1. LaSi2TaO8 [I-4m2], at p = 7.5 GPa: HSE03 theoretical smallest direct gap 4.660 eV
2. Zr2TiHfO8 [C222]: r2SCAN theoretical smallest direct gap 3.493 eV